Computed values

compound & space group & system & experiment & method & remark & WF [eV] \\
\hline
hexagonal Mg$_3$Y$_3$Zn$_2$Al(10$\bar{1}$0) & P$\bar{6}$2m & 19.7 Å film & - & HISS & - & 3.20 \\
ScSbSe & - & (110) slab, about 11 Å thick (on the ordered crystal's own axes) & - & LDA & - & 3.99 \\
rhombohedral ordered InP$_{0.25}$As$_{0.75}$(10$\bar{1}$0) & R$\bar{3}$m & 5.7 Å film & - & PBEsol & - & 4.57 \\
MgLaCuGa2 & I-4m2 & (100) surface, 4.3 Å film & - & SG4 & - & 3.16 \\
tetragonal ThPt$_2$(001) & I4/mmm & 21.5 Å film & - & PBEsol & - & 3.62 \\
tetragonal In$_2$Ga$_2$BAs$_5$(100) & I$\bar{4}$m2 & 5.9 Å film & - & optB88-vdW & doubtful & 4.77 \\
rhombohedral BaSrPdGa(11$\bar{2}$0) & R3m & 8.9 Å film & - & r2SCAN & - & 2.78 \\
tetragonal NbRu$_3$Ge$_2$(101) & P4/mmm & 11.4 Å film & - & HSE06 & - & 4.49 \\
MgGa3 & Pm-3m & (111) surface, 4.8 Å film & - & r2SCAN+SOC & - & 3.96 \\
trigonal HfSTe & P3m1 & 2D form, 3 layers & - & TM & - & 4.66 \\
PtCu3 & I4/mmm & (100) surface, 9.3 Å film & - & r2SCAN & - & 4.87 \\
Cu2Sn3 & R-3c & (0001) surface, 7.9 Å film & - & PBEsol & - & 4.12 \\
LaPd$_4$In$_2$ & - & (101) slab, about 9 Å thick (on the ordered crystal's own axes) & - & N12 & - & 4.06 \\
cubic PdNiSb(110) & F$\bar{4}$3m & 8.3 Å film & - & HISS & - & 4.94 \\
Zr$_4$SnSe$_{10}$ & - & Zr-site Sc (site 1 of 2) in a sheet, 6.25% Sc & - & r2SCAN & doubtful & 6.20 \\
hexagonal ScV$_2$B$_6$(10$\bar{1}$0) & P6/mmm & 4.5 Å film & - & HSEsol & - & 5.37 \\
orthorhombic Pt$_4$Pd$_3$(010) & Immm & 5.9 Å film & - & HSE06 & - & 5.56 \\
tetragonal Ti$_3$Cu$_2$Ga(110) & P4/mmm & 5.9 Å film & - & r2SCAN & - & 3.95 \\
Sc4CS3 & I4/mmm & (100) surface, 10.1 Å film & - & r2SCAN & - & 2.80 \\
tetragonal BaGa(100) & I4/mmm & 7.3 Å film & - & PBEsol & - & 3.00 \\
monoclinic Pt$_2$AgB(100) & P2$_1$/m & 11.2 Å film & - & PBEsol & - & 5.17 \\
rhombohedral BaPdNiZn(11$\bar{2}$0) & R3m & 6.5 Å film & - & HSE06 & - & 2.99 \\
tetragonal RhCo$_8$(100) & I4/mmm & 14.9 Å film & - & HSE06 & doubtful & 4.41 \\
Ca6Mg2O & Fm-3m & (111) surface, 17.5 Å film & - & HISS & - & 3.42 \\
ErTiGe & - & (001) slab, about 8 Å thick, with Y for the outermost Er & - & HSE06 & - & 2.80 \\
tetragonal Ta$_2$TiO$_6$(001) & P4$_2$/mnm & 13.3 Å film & - & HSE06 & - & 3.45 \\
KPbBi & P63mc & (11-20) surface, 9.3 Å film & - & r2SCAN & - & 2.19 \\
rhombohedral Ag$_2$RuBr$_6$ & R$\bar{3}$ & 2D form, 2 layers & - & BEEF-vdW & - & 6.48 \\
rhombohedral Fe$_3$Ga$_2$(10$\bar{1}$1) & R$\bar{3}$m & 10.1 Å film & - & PBEsol & - & 4.28 \\
bct tin(101) & I4/mmm & 7.7 Å film & Sn (A5, I41/amd): work function = 4.31 eV (photoelectric) & MVS & - & 4.01 \\
SrCuZnGe$_2$ & - & (100) slab, about 9 Å thick (on the ordered crystal's own axes), with Cd for the outermost Zn & - & r2SCAN & - & 3.81 \\
tetragonal NiCu$_3$(110) & P4/mmm & 3.5 Å film & - & HSE06 & doubtful & 4.60 \\